Crystal	System	Method	Remark	Energy relative to the bulk rutile (P42/mnm) phase [meV per cation]	Energy of the crystal that it was cut from relative to the bulk rutile (P42/mnm) phase [meV per cation]
3-cation-layer free-standing (001) slab of α-PbO2-structured TiO2 (Pbcn)	pristine surface, indexed using lattice parameters 4.5, 5.5 and 4.9 Å	one-shot HSE06 on r2SCAN+rVV10 orbitals and geometries	not checked against measurements; these methods wrongly put other TiO2 phases below rutile	671.6	-8.7